{"compound": "TiMo₃B₈", "space_group": "No. 11", "method": "r2SCAN", "ΔH_f [eV per atom]": -0.59}
{"compound": "LaLuMn₄Ge₄", "space_group": "No. 123", "method": "r2SCAN", "ΔH_f [eV per atom]": -0.57}